Calculated properties

According to optB88-vdW//rev-vdW-DF2, C–H bond scission in adsorbed ethylcyclopentadienyl to give cyclo[C(CH2CH3)CCHCHCH]* + H* on Ru(10-15) (remark: not checked against measurements) has a reaction energy (each species adsorbed separately) of -0.11 eV.
According to harmonic transition-state theory on optB88-vdW//rev-vdW-DF2, CH3C(O)CC(CH2)O* → CH3C(O)CC(CH)O* + H* on Ir(211) (remark: the same calculation in rev-vdW-DF2 missed its lab check on barriers) has a log10 of the forward rate constant in s⁻¹ (200 °C) of 5.9, a log10 of the forward rate constant in s⁻¹ (300 °C) of 7.1, a log10 of the forward rate constant in s⁻¹ (400 °C) of 8.0 and a log10 of the backward rate constant in s⁻¹ (300 °C, per site at unit coverages) of 4.9.
According to ωB97M-V//ωB97X-D3(BJ), the gas-phase reaction H2O + cyclo[OSiH2OSiH2OSiH2OSiH2] → HOSiH2OSiH2OSiH2OSiH2OH (second reactant: a molecular model of a siloxane ring of four Si; surface modeled: silica) (remark: not checked against measurements) has a reaction enthalpy at 298 K of -6.0 kJ/mol, a Gibbs energy of reaction at 100 °C and 1 bar of 42.0 kJ/mol, a Gibbs energy of reaction at 200 °C and 1 bar of 55.1 kJ/mol, a Gibbs energy of reaction at 300 °C and 1 bar of 67.9 kJ/mol and a Gibbs energy of reaction at 400 °C and 1 bar of 80.6 kJ/mol.
According to r²SCAN-D4//ωB97X-D3(BJ), the gas-phase dissociative ionization e⁻ + Ru(CO)(PMe3) → Ru(PMe3) + CO⁺ + 2 e⁻ (remark: not checked against measurements; a ground state's spin is unsure) has a thermochemical threshold energy at 0 K of 16.64 eV.
According to r²SCAN+rVV10, the band of the bend of SH bonded to three Zn (mixed with the rock of SH2 bonded to Zn; bend of SH bonded to Zn; 5 modes per cell) on H2S/zb-ZnS(110) (one molecule per top-layer Zn, 1/3 dissociated into SH and H) (lateral cell size 1.2 nm²) has a harmonic wavenumber (intensity-weighted mean) of 576 cm-1 and a harmonic wavenumber with D in place of H of 417 cm-1.
At the r²SCAN+rVV10 level, monoclinic (P21/c) ZrO2 with Y on 6.25% of the cation sites and Ta on 6.25% of the cation sites (clamped to the polar phase's (001) plane at -2% biaxial strain, in its own lowest orientation, one quasi-random Zr28Y2Ta2O64 cell) shows a mean Bader charge of Y of 2.23 e, a mean Bader charge of Zr of 2.68 e, a mean Bader charge of Ta of 3.03 e and a mean Bader charge of O of -1.34 e.
At the rev-vdW-DF2 level, the formation of iPr-amd* and BH* from BHN(C(CH3)(NCH(CH3)2))(CH(CH3)2)* on the (0001) surface of cobalt (iPr-amd: N,N'-diisopropylacetamidinate) (remark: not checked against measurements) shows a reaction energy (each species adsorbed separately) of 0.69 eV.
At the r²SCAN+rVV10 level, a free-standing (110) film of 16 cation layers cut from rock salt (Fm-3m) ZnO (bare) (remark: this method missed its lab check) shows a change from the bulk in the spacing between cation layers 1 and 2 (counted from the surface, mean of both faces) of -14.4 %, a change from the bulk in the spacing between cation layers 2 and 3 (counted from the surface, mean of both faces) of 8.8 %, a change from the bulk in the spacing between cation layers 3 and 4 (counted from the surface, mean of both faces) of -3.7 %, a change from the bulk in the spacing between cation layers 4 and 5 (counted from the surface, mean of both faces) of 1.8 %, a change from the bulk in the spacing between cation layers 5 and 6 (counted from the surface, mean of both faces) of -0.9 % and a change from the bulk in the spacing between cation layers 6 and 7 (counted from the surface, mean of both faces) of 0.4 %.
At the r²SCAN+rVV10 level, SiH4 adsorbed on H/Si0.5Ge0.5(100)-(2×1) (two H per dimer, one on each atom) (lateral cell area: 1.22 nm²) (remark: not checked against measurements; one random arrangement of the alloy) shows a molecular adsorption energy (negative if bound) of -0.20 eV.
According to scalar-relativistic Hartree-Fock, the Ar–Cs pair (neutral atoms, isolated) (lowest state identified, spin-unrestricted SCF) (remark: unlike r2SCAN's) has a net number of unpaired spins (0.25 Å apart) of 3.
At the DFT-HSE06 level, V_O + 1H defect complex in low-density a-InGaZnO4, ρ = 4.75 g cm⁻³ (mean over 3 sites with 1 In + 1 Ga + 1 Zn around the site, Fermi level at the conduction band minimum, against ½O2 and ½H2) (remark: a learned potential made the glass; not checked against measurements; some of its traps are shallow in r2SCAN, and may ionise in a larger cell) shows a formation energy (charge -1) of 3.73 eV.
At the r²SCAN+rVV10 level, the reaction OH* + aniline → NHPh* + H2O (surface group's replacement) on hydroxylated MgO(111) with 13.1 bridging OH per nm² (0.91 nm² slab cell) (remark: the product isn't quite the equation's) shows a length of the new Mg-N bond in the product of 2.25 Å.
According to LAK ΔSCF on r²SCAN geometries, the nearest metal to an H on metal at an O vacancy holding one H (charge +1) in amorphous indium gallium zinc oxide with an atomic ratio of In:Ga:Zn = 1:3:6 (remark: not checked against measurements; a learned potential made the glass; without the cell's charged background, about 0.2 eV higher per unit of positive charge; some sites include a lasting rearrangement of the glass) has a core-level Ga 2p binding-energy shift (relative to its element's mean in the defect-free film, mean over 8 sites where that is Ga) of 0.20 eV, a core-level Ga 2p binding-energy shift (relative to its element's mean in the defect-free film, lowest of 8 sites where that is Ga) of -0.20 eV and a core-level Ga 2p binding-energy shift (relative to its element's mean in the defect-free film, highest of 8 sites where that is Ga) of 0.48 eV.
According to PBEsol + Boltzmann transport, clean, atomically flat fcc Cu(110) (108 Å² surface supercell) (remark: the same calculation in r2SCAN missed its lab check) has a diffuseness 1 - p of electron scattering (share of drift momentum lost, 0 if specular) of 0.112, an added resistivity times thickness per surface of a thick film (averaged over current directions) of 1.47 μΩ cm nm, an added resistivity times thickness per surface of a thick film (current along [1-10]) of 0.41 μΩ cm nm, an added resistivity times thickness per surface of a thick film (current along [001]) of 2.52 μΩ cm nm, a diffuseness 1 - p of electron scattering (share of drift momentum lost, 0 if specular) (before relaxation) of 0.116 and an added resistivity times thickness per surface of a thick film (if it were fully diffuse) of 13.11 μΩ cm nm.
According to HSE06 ΔSCF on r²SCAN+rVV10 geometries, a surface Ti atom (bonded to 5 O, and to O of the adsorbate; 0.7 Å below the adsorbate-free surface's top heavy atom) beside intact adsorbed MeOH on clean anatase-TiO2(101) slab (surface coverage 0.86 nm⁻²) (remark: its calibration, in a metal, may not carry over; less sure for a transition metal in a compound) has a core-level Ti 2p3/2 binding energy (from the vacuum level of the adsorbate-free surface, calibrated to one measured line) of 463.71 eV.
At the RPBE on r²SCAN geometries level, the recoil ejection of Mo from the surface of clean Mo(110) + 4.8 H/nm² (kick along the outward normal to the Mo atom, which has 10 Mo-Mo and 2 Mo-H bonds to the surface and lies 1.10 Å below the highest atom, 0.84 nm² cell at 0 K) (remark: the same calculation in r2SCAN missed its lab check on differences between elements' cohesive energies) shows a frozen-atom removal energy (to take neutral Mo far away with every atom frozen) of 7.21 eV.
According to a collision-limit estimate on ωB97M-V//PBE0-D3(BJ), the gas-phase reaction AlH2(SiMe3) → AlH2 + SiMe3 (remark: not checked against measurements) has a log10 of an upper bound on the high-pressure rate constant in s⁻¹ (200 °C) of -14.7, a log10 of an upper bound on the high-pressure rate constant in s⁻¹ (300 °C) of -9.1 and a log10 of an upper bound on the high-pressure rate constant in s⁻¹ (400 °C) of -5.2.
At the PBE0-D3(BJ) on a saddle from the learned potential OrbMol-v2 level, the exchange reaction Rh(CH2CHCH2)(CO)2(g) + Zn(C2H5)2(g) → Rh(C2H5)(CO)2(g) + Zn(CH2CHCH2)(C2H5)(g) (remark: not checked against measurements; DFT didn't confirm this saddle) shows a transition-state electronic energy relative to the separated reactants (singlet path) of 9.3 kJ/mol.
At the ωB97M(2)//PBE0-D3(BJ) level, the gas-phase reaction Te(iPr)2 + NH3 → Te(iPr)(NH2) + C3H8 (remark: not checked against measurements) shows a reaction enthalpy at 298 K of 23.0 kJ/mol.
At the optB86b-vdW level, an InSe/α-In2Se3 heterostructure (monolayer on polar monolayer) (1×1/1×1 stack, matching strain applied to the polar layer, its 6-fold side facing InSe and its polarization P pointing away) (remark: not checked against measurements) shows a valence band maximum relative to the vacuum above of -5.940 eV and a conduction band minimum relative to the vacuum above of -5.428 eV.
At the r²SCAN+rVV10 level, TaCl5 adsorbed on dried amorphous SiO2, with strained, exposed Si and 1.4 free OH per nm² (coverage 0.69 per nm², reacted: its Ta on 1 O, 1 of its Cl on 1 Si, inserted into a surface bond, and in the surface 1 Si-O bond opened) (remark: this method missed its lab check; one small patch, and a learned potential made the glass; the surface is metastable, as it has a lower form; other products may be lower) shows a reactive adsorption energy from the gas (negative if exothermic) of -2.09 eV.
According to DD-r²SCAN, the C_N–H_i pair in β-trisilicon tetranitride [P63/m] (most stable configuration of each charge state) (remark: the pair may not be bound; not checked against measurements) has a transition level above valence band (0/-2) of 5.23 eV, a pressure coefficient of the transition level's height above the valence band (0/-2) of 11 meV/GPa and a pressure coefficient of the transition level's depth below the conduction band (0/-2) of 3 meV/GPa.
According to DFT-r2SCAN, an O atom (bonded to 1 In and 3 Zn; 3.48 Å from the defect) at an O vacancy holding one H (charge -1; as H on metal; the missing O was bonded to 4 Zn; nearest metals Zn at 1.8 Å, Zn at 1.9 Å, Zn at 2.2 Å, Zn at 2.8 Å and Zn at 3.4 Å) in a-InZnO (In:Zn = 1:5) (remark: not checked against measurements; a learned potential made the glass; it may ionize in a larger cell; metals trap two of the electrons, and in HSE06 such forms are almost never as stable as charge +1; without the cell's charged background, about 0.2 eV higher per unit of positive charge; with the core hole its sign may differ) has an initial-state O 1s binding-energy shift (relative to its element's mean in the defect-free film) of 0.25 eV and an initial-state O 1s binding-energy shift (relative to the same atom without the defect) of 0.05 eV.
At the r²SCAN-D4/SMD//B3LYP-D4 level, the aqueous cleavage of the Si-Si bond of SiH-Si across the dimer of a nine-atom cage cut from Si(100) and capped with H (a cluster model of silicon) by HF (reactants plus 3 explicit H2O, etchant conc. 1 M, direct non-adduct route) (remark: this method missed its lab check; rough, as its top isn't a saddle) shows a Gibbs energy barrier at 25 °C (largest rise from the reactants or any minimum reached first) of 95.7 kJ/mol and a log10 of the Eyring rate per bond in s⁻¹ (25 °C, 1 mol/L of etchant) of -4.0.